First-principles data

1. MgZn7Se8 in F-43m, antimony dopant on a selenium site (Sb_Se), an ordered alloy, on the 16e site with 4 Zn neighbours at a mean 2.47 Å: HSE06 (remark: not checked against measurements) full width at half maximum of the emission band at 300 K for electron capture at charge 0 0.37 eV
2. gas-phase formation of GeH2(OCH3)2 and H2 from GeH3OCH3 and CH3OH by protonolysis: transition-state theory with Eckart tunneling on r²SCAN-D4//ωB97X-D3(BJ) (remark: the same calculation in ωB97M-V missed its lab check on rates) log10 of the high-pressure-limit rate constant (cm³ molecule⁻¹ s⁻¹) at 100 °C -31.5, log10 of the high-pressure-limit rate constant (cm³ molecule⁻¹ s⁻¹) at 200 °C -28.0, log10 of the high-pressure-limit rate constant (cm³ molecule⁻¹ s⁻¹) at 300 °C -25.6, log10 of the high-pressure-limit rate constant (cm³ molecule⁻¹ s⁻¹) at 400 °C -23.9
3. reconstructed OH-terminated amorphous SiO2 after addition of HCl at 1.4 per nm², recoil ejection of SiCl(OH) from the surface, kick along the outward normal to the group SiCl(OH) as a whole, which has 2 Si-O bonds to the surface and whose Si lies 2.65 Å below the highest atom, 1.45 nm² cell at 0 K: r²SCAN molecular dynamics (remark: not checked against measurements; a learned potential made the glass) estimated residual outward kinetic energy of SiClO(OH) after escape, for a recoil energy of 18.82 eV 1.16 eV, estimated residual outward kinetic energy of SiClO(OH) after escape, for a recoil energy of 19.86 eV 2.24 eV
4. hydroxylated α-Al2O3(0001), with 5.1 terminal OH and 5.1 bridging OH per nm², surface Al atom (bonded to 3 O, and to Cl of the adsorbate; 1.7 Å below the adsorbate-free surface's top heavy atom) beside reacted BCl3 (split into BCl2 (on O) and Cl (on Al)), coverage 0.73 per nm²: PBEsol ΔSCF on r²SCAN+rVV10 geometries (remark: its lab check passed, but had no case like this; its calibration, in a metal, may not carry over; other products may be lower) BE(Al 2p3/2) relative to E_vac of the surface prior to adsorption (single-line experimental calibration) 79.53 eV
5. gallium mononitride, scandium dopant on a gallium site neighboring a sulfur dopant on a nitrogen site (Sc_Ga–S_N), charge +1, atom: Sc with 4 N at 2.03 to 2.44 Å and 1 S at 2.48 Å, part of the defect: r²SCAN ΔSCF (remark: such values missed their lab check, which had only other elements) Sc 2p binding energy minus that of scandium substituting for gallium in charge state 0 0.38 eV, initial-state component of the Sc 2p XPS chemical shift, referenced to scandium substituting for gallium in the 0 charge state 0.48 eV, final-state contribution to the Sc 2p core-level shift relative to Sc on the Ga site in charge state 0 -0.10 eV
6. the aqueous cleavage of the Si-N bond of Si(OPO(OH)2)(OH)2-NHSiH3 (a cluster model of nitride in phosphoric acid) by HF with H3PO4, 3 further explicit waters, etchant at 1 mol/L, its parts already together, associative path: ωB97M-V/SMD//B3LYP-D4 (remark: this method missed its lab check) relative electronic energy of intermediate 3 (adduct, separated reactants as zero) -127.4 kJ mol⁻¹, E_elec rel. to isolated reactants (TS4, Si-N breaking) -94.8 kJ mol⁻¹, ΔE_elec of the product complex vs. separated reactants -159.3 kJ mol⁻¹
7. Si–C cleavage reaction of Si(OH)2F-CH2SiH3 (a cluster modeling SiC or SiCO) with H3PO4 in water, 3 further explicit waters, etchant at 1 mol/L, associative path: r²SCAN-D4/SMD//B3LYP-D4 (remark: this method missed its lab check; the change with temperature is unreliable) log₁₀(k_TST/s⁻¹) per bond (80 °C, [etchant] = 1 M) -10.0, log₁₀(k_TST/s⁻¹) per bond (160 °C, [etchant] = 1 M) -7.9
8. bare Pt(111), Cl atom (bonded to 3 Pt of the surface; one of 2 alike) of the adsorbed product of the step SiH2Cl* → SiH2* + Cl* (earlier: SiH2Cl2 dissociates at its bond to Cl), coverage 0.94 per nm²: r²SCAN ΔSCF on r²SCAN+rVV10 geometries (remark: not checked against measurements; the program warned about the relaxation's electronic state; the product may have lower forms) Cl 2p3/2 binding energy shift relative to Cl bonded to Si in gas-phase SiH2Cl2 (work function of the adsorbate-free surface added) -2.43 eV, Cl 2p3/2 BE shift, initial-state part (adsorbate-free surface WF added, reference: Cl bonded to Si in gas-phase SiH2Cl2) 1.51 eV, electronic relaxation part of the work-function-corrected chlorine 2p3/2 XPS shift vs. Cl attached to Si in SiH2Cl2 vapour (Φ of the adsorbate-free surface added) -3.94 eV